Simulation summary

HSEsol predicts that V_Ir× in IrWO5 (space group Amm2, #38) (cell size N_atoms = 28) has a density of states within about 0.4 eV of the Fermi level of 0.177 states/eV per atom. r2SCAN+D3(BJ)-ATM+SOC gives the Sc6IrAs2(10-10) surface (space group P-62m, #189) (t_film = 6.3 Å) (remark: doubtful: it includes the strain energy of another functional's geometry) a surface energy of 1.15 J/m2. HISS gives RbIO2F2 (space group Pca21, #29) a computed widest gap near the Fermi level of 6.672 eV and a computed gap between filled and empty levels of 6.672 eV. vdW-DF-C09 predicts that the TiPt2Zn2(110) surface (space group C2/m, #12) (t_film = 9.8 Å) has a density of states within about 0.2 eV of the Fermi level of 0.704 states/eV per atom. HISS gives the B2NP(100) surface (space group P-4m2, #115) (t_film = 10.1 Å) an electron affinity of 4.51 eV. HSE06 predicts that a neutral As vacancy (next to 3 Al and 1 In) in InAl5As6 (space group C2) (48-atom cell) has a mean outward shift of the defect site's first shell of neighbours of -0.181 Å and a largest shift of a host atom of 0.932 Å. HSE06 predicts that F_O in Li6UO6 (space group R-3m, #166) (1 of 24 replaced) has a computed gap between filled and empty levels of 1.903 eV, a net spin moment of the cell of 1 μB and a largest spin moment on one atom of 1.077 μB. r2SCAN predicts that the (100) surface of Ni2GaGe2 (space group Pmmn) (6.0 Å film) has a density of states within about 0.2 eV of the Fermi level of 0.440 states/eV per atom. rev-vdW-DF2 gives a sheet of TaSeTe (space group P3m1) (1 layer) a density of states within about 0.2 eV of the Fermi level of 0.721 states/eV per atom. r2SCAN predicts that La2PtPdP2 (space group Amm2, #38) has a volume of 21.1 Å³/atom. r2SCAN predicts that the (100) surface of inverse trirutile Cr2WO6 (space group P42/mnm) (6.8 Å film) (remark: not the ground state) has an ionization potential of 5.96 eV. PBEsol gives Cd_Al (site 1 of 5) in ordered AlP0.2Sb0.8 (space group R3m, #160) (1 of 20 replaced) a computed widest gap near the Fermi level of 0.597 eV and a computed gap between filled and empty levels of 0.000 eV. SevenNet-0 (machine-learned potential) gives HfTa (space group Pm-3m, #221) an energy of mixing from Ta and Hf in the Im-3m structure of 110.0 meV/atom. SG4 predicts that ordered In0.6Ga0.4As0.6Sb0.4 (space group F222, #22) has a computed gap between filled and empty levels of 0.000 eV. PET-MAD-S 1.6 (machine-learned potential) predicts that RaAg2SnS4 (space group I222, #23) has a lowest optical phonon at the zone centre (negative if imaginary) of 37.93 cm⁻¹. HSE06 gives the LaSc2Al2(100) surface (space group P4/mbm, #127) (t_film = 8.5 Å) (remark: doubtful: it includes the strain energy of another functional's geometry) a surface energy of 1.41 J/m2.